Computed values

G₀W₀@HSE06 with spin-orbit coupling run on tetragonal ZrSiSe (P4/nmm, no. 129) finished: G0W0 class margin = 2.42 eV
G₀W₀@HSE06 with spin-orbit coupling run on orthorhombic LaHfRh (Pnma, no. 62), start: HSE06 finished: G0W0 class margin = 0.20 eV, signed inversion gap at the G0W0 level (negative when bands are inverted) = 0.20 eV